Na2TlIn (F-43m)
functional: DFT (PBE)
mean density of states in a window of roughly ±0.2 eV centred on E_F: 0.324 states/eV per atom
average Fermi velocity: 6.988 10⁵ m/s
Voigt–Reuss–Hill shear modulus: 6.83 GPa
VRH-averaged elastic modulus E: 18.38 GPa
second-order elastic constant C11: 22.46 GPa
second-order elastic constant C12: 18.55 GPa